Calculated properties

At the r²SCAN+rVV10 level, a 3-atom Ni cluster on bare C54-TiSi2(001) (lowest form found, including any reaction with the surface) (remark: this method missed its lab check; may include a change of the surface itself; it reacts with the surface, and a lower structure may well be missing; the thin slab distorts; the surface is metastable, as it has a lower form) shows a binding energy per atom against isolated adatoms (positive if bound) of 0.26 eV, an energy per atom relative to the bulk metal of -0.93 eV and a binding energy per atom against free atoms (positive if bound) of 5.78 eV. According to GGA-PBEsol, a supported Pd_5 cluster on bare ZrN(100) (lowest total energy among the structures sampled, no cluster-surface reaction) (remark: the same calculation in r2SCAN+rVV10 missed its lab check) has a binding energy per atom against isolated adatoms (positive if bound) of 0.66 eV, an energy to detach one atom as an isolated adatom of 1.09 eV, an energy per atom relative to the bulk metal of 0.45 eV, a binding energy per atom against free atoms (positive if bound) of 3.99 eV and an energy to split into adsorbed clusters of 3 and 2 atoms of 1.38 eV. At the r²SCAN+rVV10 level, a cluster of 2 Ta atoms on adsorbate-free Si(100) in the p(2×2) buckled-dimer reconstruction (lowest total energy among the structures sampled, no cluster-surface reaction) (remark: this method missed its lab check; may include a change of the surface itself; the intact adatom is only metastable; rests on an intact structure that is metastable against reacting with the surface) shows a binding energy per atom against isolated adatoms (positive if bound) of -0.20 eV and an energy to detach one atom as an isolated adatom of -0.40 eV. At the GGA-PBEsol level, a cluster of 6 Pd atoms on W(110) precovered with 0.5 ML of O at threefold sites in a (2×1) pattern (lowest total energy among the structures sampled, no cluster-surface reaction) (remark: the same calculation in r2SCAN+rVV10 missed its lab check; a larger cell may hold a lower, longer shape; the flat form isn't level) shows a binding energy per atom against isolated adatoms (positive if bound) of -0.22 eV, an energy per atom relative to the bulk metal of 0.46 eV and a binding energy per atom against free atoms (positive if bound) of 3.98 eV. At the rev-vdW-DF2 level, Mg_6 cluster on monolayer MoSe2 (lowest total energy among the structures sampled, no cluster-surface reaction) (remark: the same calculation in r2SCAN+rVV10 missed its lab check; a larger cell may hold a lower, longer shape; rests on an intact structure that is metastable against reacting with the surface) shows a binding energy per atom against isolated adatoms (positive if bound) of 0.32 eV, an energy to detach one atom as an isolated adatom of 0.35 eV, an energy per atom relative to the bulk metal of 0.70 eV, a binding energy per atom against free atoms (positive if bound) of 0.68 eV, an energy to split into adsorbed clusters of 4 and 2 atoms of 0.60 eV and an energy to split into adsorbed clusters of 3 and 3 atoms of 0.46 eV. According to rev-vdW-DF2, adsorbed Fe cluster of size n = 3 on an isolated MoS2 monolayer with a 1/16 fraction of S vacancies in its top S plane (lowest total energy among the structures sampled, no cluster-surface reaction) (remark: the same calculation in r2SCAN+rVV10 missed its lab check; each separated part has a vacancy of its own; rests on an intact structure that is metastable against reacting with the surface) has a binding energy per atom against isolated adatoms (positive if bound) of -0.22 eV and an energy to detach one atom as an isolated adatom of -0.04 eV. At the r²SCAN+rVV10 level, a 6-atom Fe cluster on bare RuO2(110) (lowest form found, unreacted with the surface) (remark: this method missed its lab check; rests on an intact structure that is metastable against reacting with the surface; the slab's magnetism may be an artefact) shows a binding energy per atom against isolated adatoms (positive if bound) of 0.28 eV, an energy to detach one atom as an isolated adatom of 0.37 eV, an energy per atom relative to the bulk metal of 0.45 eV, a binding energy per atom against free atoms (positive if bound) of 4.44 eV, an energy to split into adsorbed clusters of 4 and 2 atoms of 0.73 eV and an energy to split into adsorbed clusters of 3 and 3 atoms of 0.60 eV. According to rev-vdW-DF2, a 6-atom Fe cluster on bare β-Si3N4(0001) (lowest total energy among the structures sampled, no cluster-surface reaction) (remark: the same calculation in r2SCAN+rVV10 missed its lab check; its magnetic state differs between methods; the surface is metastable, as it has a lower form; the flat form isn't level) has a binding energy per atom against isolated adatoms (positive if bound) of -0.20 eV, an energy per atom relative to the bulk metal of 0.63 eV, a binding energy per atom against free atoms (positive if bound) of 4.41 eV, an energy to split into adsorbed clusters of 4 and 2 atoms of -0.98 eV and an energy to split into adsorbed clusters of 3 and 3 atoms of -1.53 eV. According to r²SCAN+rVV10, Bi ad-cluster of 3 atoms on Ag(111) (lowest total energy among the structures sampled, no cluster-surface reaction) (remark: this method missed its lab check) has a binding energy per atom against isolated adatoms (positive if bound) of 0.43 eV, an energy to detach one atom as an isolated adatom of 0.86 eV and a binding energy per atom against free atoms (positive if bound) of 2.87 eV. According to rev-vdW-DF2, a 5-atom Rh cluster on α-cristobalite SiO2(101) with 4.9 single silanols per nm² (lowest form found, unreacted with the surface) (remark: the same calculation in r2SCAN+rVV10 missed its lab check; may include a change of the surface itself; the intact adatom is only metastable; rests on an intact structure that is metastable against reacting with the surface; a cluster changed between flat and heaped in this method) has a binding energy per atom against isolated adatoms (positive if bound) of 1.93 eV and an energy to detach one atom as an isolated adatom of 2.68 eV. According to rev-vdW-DF2, Ni_5 on a bare (110)-oriented rutile TiO2 substrate (lowest total energy among the structures sampled, no cluster-surface reaction) (remark: the same calculation in r2SCAN+rVV10 missed its lab check; the program warned about an electronic state; depends on the slab's thickness) has a binding energy per atom against isolated adatoms (positive if bound) of 0.65 eV, an energy to detach one atom as an isolated adatom of 1.27 eV, an energy per atom relative to the bulk metal of 1.47 eV, a binding energy per atom against free atoms (positive if bound) of 3.40 eV and an energy to split into adsorbed clusters of 3 and 2 atoms of 1.87 eV. At the RPBE level, a supported Nb_6 cluster on bare TiC(100) (lowest total energy among the structures sampled, no cluster-surface reaction) (remark: the same calculation in r2SCAN+rVV10 missed its lab check) shows a binding energy per atom against isolated adatoms (positive if bound) of 1.05 eV, an energy to detach one atom as an isolated adatom of 1.64 eV, an energy per atom relative to the bulk metal of 1.06 eV, a binding energy per atom against free atoms (positive if bound) of 5.32 eV and an energy to split into adsorbed clusters of 4 and 2 atoms of 1.58 eV.